We ran r2SCAN+rVV10 on GaMe3-adsorbed clean Pd(111) slab (coverage 0.95 per nm², reacted: split into GaCH3 (on Pd) and 2 × CH3 (on Pd), 2 Ga-C bonds opened) and found that its shortest adsorbate–surface Ga–Pd distance is 2.40 Å and its shortest adsorbate–surface C–Pd distance is 2.03 Å.